| compound | symmetry | system | functional | remark | net spin moment of the cell [μB] | largest spin moment on one atom [μB] |
|---|---|---|---|---|---|---|
| Mg2CdO3 | P-3m1 | N incorporated on the O sublattice (next to 3 Cd and 3 Mg), 1 in 12 | PBEsol | doubtful | 1 | 0.515 |